Simulation summary

HSE06 on r2SCAN geometries predicts that an O atom (bonded to 1 In, 1 Ga and 1 Zn; 2.93 Å from the defect) at interstitial H (charge -1; as H on metal; nearest metals Zn at 1.6 Å, Zn at 1.7 Å, In at 2.7 Å, In at 3.4 Å and Ga at 3.6 Å) in a-InGaZnO (In:Ga:Zn = 5:1:6) (remark: such values missed their lab check; a learned potential made the glass; usually not the lowest form at this charge; includes a lasting rearrangement of the glass) has a ¹⁷O C_Q of 4.54 MHz.

binary-encounter-Bethe (BEB) theory on Hartree-Fock orbitals with an ωB97M-V threshold predicts that gaseous MoI2 (name: molybdenum diiodide) (remark: not checked against measurements; Hartree-Fock's electronic state may differ from DFT's) has a peak electron-impact total ionization cross section (TICS) of 15.4 Å² and an electron impact energy at maximum σ_ion of 56 eV.